{"formula": "tungstenite (tungsten(IV) sulfide)", "sg": "P6_3/mmc", "case": "Ar at an interstitial site", "xc": "DFT-HSE06", "distance from the Ar atom to its nearest neighbour, S (charge 0) [Å]": 2.65}